Task: estimate the RPBE on r²SCAN geometries result for Ag on W's site in amorphous W2N (mean over sites) (remark: not checked against measurements; a learned potential made the glass; only 1 site gave a value; sites were chosen for an easy hop of the host's atom).
Answer: vacancy-mechanism activation energy referenced to W self-diffusion, ΔE<sub>m</sub> − E<sub>b</sub> with E<sub>b</sub> positive for attraction -1.43 eV